Calculated properties

bcc Mo(100) under a thin melt-quenched SiO2 layer deposited with about 4 extra O atoms per nm², layer of 43 atoms per nm², mean of 2 samples, 159 Å² surface cell | r²SCAN (remark: a learned potential made the layer; the bare face reconstructs in this cell) | average Mo–O bond length between deposited atoms and the substrate: 2.13 Å | average Mo–Si bond length between deposited atoms and the substrate: 2.71 Å